DFT results

r²SCAN gives the bound vacancy–carbon pair in W in Pm-3n (minimum-energy V_W site, C neighbors: 6 W) a lowest of the three local vibrational mode energies of C (host atoms fixed) of 38 meV, a second-lowest of the three local vibrational mode energies of C (host atoms fixed) of 54 meV and a highest vibrational mode energy ħω of C (host atoms fixed) of 57 meV. r²SCAN predicts that C bound to the Si vacancy in NbSi2 in P6222 (C at a site neighboring 3 Si) has a lowest of the three local vibrational mode energies of C (host atoms fixed) of 43 meV, a second-lowest of the three local vibrational mode energies of C (host atoms fixed) of 63 meV and a highest vibrational mode energy ħω of C (host atoms fixed) of 79 meV.